monoclinic hafnium oxide, Rh-for-Hf substitution (RhHf), charge 0, spin 1/2, about C1 symmetry, nucleus: Rh with 6 O at 1.91 to 2.17 Å, part of the defect and with the most spin
functional: DD-PBE0 on HSE06 geometries
net unpaired spin inside the atomic Voronoi polyhedron: 0.743 electrons

3C-silicon carbide (#216), C antisite on the Si site adjacent to a N-for-C substitution (CSi–NC), 3C polytype, charge 0, spin 1/2, about C3v symmetry, nucleus: Si with 4 C at 1.87 to 1.94 Å, 3.05 Å from the atom with the most spin, mean of 6 alike
functional: DD-PBE0 on HSE06 geometries
net unpaired spin inside the atomic Voronoi polyhedron: 0.019 electrons